Pb2Ni5O12 [P2/m]
functional: r²SCAN+rVV10
net moment: 0.0 μB/atom

CeCrTaO6 [P-1]
functional: DFT (PBE)
net moment: 0.3 μB/atom